We ran DFT-PBE on GaAlAsSb [P3m1] (remark: without LO-TO splitting) and found that its highest optical phonon frequency at Γ is 343 cm⁻¹.

When Sn3Si3C4Ge2 [P3m1] is calculated with rev-vdW-DF2, the enthalpy of formation is 0.32 eV atom⁻¹.

We ran PBE+U on Rb4Mn3O6 [P-1] and found that its highest spin moment of any atom is 3.720 Bohr magnetons.

When GePtF6 [R-3m] is calculated with DFT-PBEsol (remark: without LO-TO splitting), the highest optical phonon frequency at Γ is 580 cm⁻¹.

When AlGaB2N4 [Amm2] is calculated with DFT (LDA), the calculated Eg^dir is 3.156 eV.

When MgPd3 [Cmmm] is calculated with AM05 (remark: doubtful), the average vF is 3.861 10⁵ m/s.

We ran DFT (LDA) on GeSi3 [P3] and found that its calculated Eg^dir is 0.593 eV.

We ran DFT-PBE on ScFeRh [Imma] (+1.5% biaxial strain in the (001) plane) and found that its V/N is 15.7 Å³/atom.